First-principles data

Formula  Space group  Case  Method  Surface energy γ [J/m2]
Cs2Cd2SPo2  C2/m  (010) surface, 4.7 Å film  r²SCAN  0.28